formula, symmetry, system, method, remark, result
Au2InSbSn2, "R3m, No. 160", "neutral V_Sb center, 24-atom cell", r²SCAN, -, density of states within about 0.4 eV of the Fermi level 0.397 states/eV per atom
(110) AlO4V surface, "Cmcm, No. 63", 13.6 Å film, r²SCAN, -, electron affinity 6.52 eV
(110) CuNi4 surface, "I4/m, No. 87", 7.8 Å film, HSE, "doubtful: the cells may be in different spin or electronic states, so their differences needn't come from the stated change", net moment 0.71 μB/atom
Co4Ge4Sn2Y, "I-42m, No. 121", -, OFR2, doubtful: it includes the strain energy of another functional's geometry, energy of formation -0.34 eV/atom
K2MgSnTe4, "I-42m, No. 121", -, r²SCAN, -, volume 34.9 Å³/atom
CoPd3Si4, "Pm, No. 6", "Au_Co center, 1 in 4", r²SCAN, -, substitution energy 1.34 eV
AlGa2Sr, "Pnma, No. 62", -, TM, -, density of states within about 0.4 eV of the Fermi level 0.332 states/eV per atom
(010) PtSr2Zn surface, "Amm2, No. 38", 4.4 Å film, GGA-PBEsol, -, work function 2.55 eV